DFT results

Crystal & Space group & System & Method & Remark & Formation energy from the elements [eV atom⁻¹] & lab value \\
\hline
hexagonal LaSH & P$\bar{6}$m2 & - & MACE-MPA-0 (machine-learned potential) & - & -1.6 & - \\
cubic VSi & P2$_1$3 & - & r2SCAN & - & -0.4 & - \\
rhombohedral Bi$_3$InTe$_6$ & R3m & - & BLYP & doubtful: it includes the strain energy of another functional's geometry & -0.2 & - \\
hexagonal Y$_3$CoScS$_7$ & P6$_3$ & - & PBEsol & - & -1.7 & - \\
monoclinic Zr$_2$Ta$_2$C$_3$ & C2/m & - & r²SCAN+rVV10 & - & -0.9 & - \\
orthorhombic La$_4$WSe$_2$S & Fmmm & - & PBEsol & - & -1.1 & - \\
trigonal CaRhO$_6$Br & P312 & - & HSE06 & - & -0.8 & - \\
rhombohedral Zr$_5$Si$_2$C$_3$ & R$\bar{3}$m & - & PET-MAD-S 1.6 (machine-learned potential) & - & -0.9 & - \\
cubic Mn$_3$As & Pm$\bar{3}$n & - & SevenNet-0 (machine-learned potential) & - & -0.1 & - \\
Al5SeP4 & R-3m & - & PBEsol & - & -0.5 & - \\
tetragonal TaNb$_2$Mo$_3$ & I4/mmm & I4/mmm-ordered, unlike-pair fraction 67% & PBEsol & - & -0.2 & - \\
orthorhombic YbNiIn$_2$ & Cmcm & - & MACE-MPA-0 (machine-learned potential) & - & -0.4 & - \\
TaNi3 & P63/mmc & - & SevenNet-0 (machine-learned potential) & - & -0.4 & - \\
trigonal HfNbSe$_2$Te$_2$ & P3m1 & - & r²SCAN+rVV10 & - & -1.0 & - \\
GePbC2 & P3m1 & - & PBEsol & - & 1.0 & - \\
orthorhombic CeIrCoSi$_2$ & F222 & - & MACE-MPA-0 (machine-learned potential) & - & -0.9 & - \\
Ga2Al2NSb3 & P3m1 & - & PBEsol & - & 0.1 & - \\
tetragonal BaLuTe$_2$H & P4/mmm & - & r2SCAN & - & -1.4 & - \\
orthorhombic Ti$_3$VC$_4$ & Cmmm & - & PBEsol & - & -0.8 & - \\
orthorhombic W$_3$B$_4$ & Immm & - & r2SCAN & - & -0.2 & - \\
Co4MnVS8 & R3m & - & PET-OMat-S (machine-learned potential) & - & -0.5 & - \\
hexagonal W$_3$Se$_2$Te$_4$ & P$\bar{6}$m2 & - & rev-vdW-DF2 & - & -0.2 & - \\
monoclinic AgInTe$_2$ & P2$_1$ & - & r2SCAN & - & -0.3 & AgInTe2 (I-42d): formation enthalpy -123 kJ/mol \\
monoclinic Ba$_2$Os$_3$O$_8$ & C2/m & - & r2SCAN & - & -1.6 & - \\